{"formula": "triclinic Mo₃VS₃Te₅", "sg": "P1", "xc": "r²SCAN+rVV10", "density of states within about 0.4 eV of the Fermi energy [states/eV per atom]": 0.312}
{"formula": "Ni6ZnGa8", "sg": "R-3", "case": "neutral Ga interstitial, 30-atom cell", "xc": "r²SCAN+rVV10", "density of states within about 0.4 eV of the Fermi energy [states/eV per atom]": 0.265}
{"formula": "rhombohedral Ir₃Al₄", "sg": "R3̄m", "xc": "AM05", "density of states within about 0.4 eV of the Fermi energy [states/eV per atom]": 0.398}
{"formula": "tetragonal BaPdGa₆", "sg": "P4/mmm", "case": "substitutional indium on the palladium site, 1 in 4", "xc": "r²SCAN", "density of states within about 0.4 eV of the Fermi energy [states/eV per atom]": 0.289}
{"formula": "orthorhombic BaPtAuAs₂", "sg": "Cmme", "case": "substitutional rubidium on the barium site, 1 in 6", "xc": "PBEsol", "density of states within about 0.4 eV of the Fermi energy [states/eV per atom]": 0.315}
{"formula": "monoclinic ordered Hf₀.₅Ti₀.₅Zr₂N", "sg": "C2/m", "xc": "r²SCAN", "density of states within about 0.4 eV of the Fermi energy [states/eV per atom]": 0.592, "enthalpy of mixing ΔH_mix from the Immm end members HfZr₂N and TiZr₂N [meV atom⁻¹]": 9.204}
{"formula": "trigonal PtSbSe", "sg": "P3m1", "case": "substitutional arsenic on the antimony site, 1 in 9", "xc": "r²SCAN", "density of states within about 0.4 eV of the Fermi energy [states/eV per atom]": 0.415}
{"formula": "Heusler MnCo₂Ge", "xc": "HSE06", "density of states within about 0.4 eV of the Fermi energy [states/eV per atom]": 0.486, "spin polarisation in the vicinity of the Fermi level [%]": -32.89, "maximum site-projected spin moment [μ_B]": 3.667, "lab value": "ordered moment = 3.6 μB (L21, for Mn)"}
{"formula": "1T-SiTe₂", "case": "substitutional carbon on the silicon site, 1 in 9", "xc": "r²SCAN+D3(BJ)", "density of states within about 0.4 eV of the Fermi energy [states/eV per atom]": 0.407}
{"formula": "orthorhombic SrTcO₃", "sg": "Imma", "xc": "HSE12s", "remark": "doubtful: the cells may be in different spin or electronic states, so their differences needn't come from the stated change", "density of states within about 0.4 eV of the Fermi energy [states/eV per atom]": 0.355}
{"formula": "MgPd2Ga", "sg": "P63/mmc", "xc": "r²SCAN", "density of states within about 0.4 eV of the Fermi energy [states/eV per atom]": 0.377}
{"formula": "tetragonal Cu₃AsS₄", "sg": "I4̄2m", "xc": "r²SCAN+rVV10", "density of states within about 0.4 eV of the Fermi energy [states/eV per atom]": 0.171}